Formula & Case & Theory & Remark & Nuclear quadrupole coupling constant C_Q of ⁷¹Ga [MHz] \\
\hline
amorphous InGaZnO4 (cooled at 3 K/ps) & Ga atom (bonded to 5 O at 1.86 to 2.06 Å), defect-free, quenched sample 7 & LAK on r²SCAN geometries & such values missed their lab check; a learned potential made the glass & -10.5 \\